Computed values

Formula & System & Functional & Remark & log10 of the rate constant from the adsorbed state in s⁻¹ at 250 °C \\
\hline
amorphous HfO$_2$ with 6.7×10¹⁴ OH/cm² & reaction O-H* + HfCl4 → O-HfCl3* + HCl at a full inhibitor layer of p-toluidine (bound by toluidine + OH* → C7H8N* + H2O; 4.2 per nm²), 1.19 nm² surface unit cell, gas-phase pressure of 10 Pa & transition-state theory on ωB97M-V//r2SCAN+rVV10 & not checked against measurements; an unconfirmed saddle; one patch of a glass that a learned potential made; other bonds change too; with estimated vibrations & -2.6 \\